Computed values

formula; space group; method; lowest optical phonon at the zone centre (negative if imaginary) [cm⁻¹]
trigonal As2HfP2Ti3; P3m1; PBEsol; 108.8